Computed values

trigonal La2Pd6Zn [P-3m1, No. 164], (10-11) surface, 7.6 Å film / DFT (LDA) (remark: doubtful: it includes the strain energy of another functional's geometry) / surface formation energy 1.4 J/m2
hexagonal Hf2GaN [P6_3/mmc, No. 194], (10-10) surface, 13.8 Å film / DFT (r2SCAN) / surface formation energy 2.5 J/m2